Calculated properties

DFT (LDA) gives a neutral Hg vacancy in MgCd<sub>2</sub>HgSe<sub>4</sub> (Pmm2) (32-atom host supercell, chemical potentials taken from the elemental phases) (remark: doubtful: it includes the strain energy of another functional's geometry) a defect formation enthalpy ΔH<sub>f</sub> of 2.87 eV.

DFT-HSE06 gives a neutral Pt vacancy (next to 8 Pt and 4 Sb) in CrPt6Sb (P4/mmm) (32-atom cell, from the pure elements) (remark: doubtful: it includes the strain energy of another functional's geometry) a defect formation enthalpy ΔH<sub>f</sub> of 0.51 eV.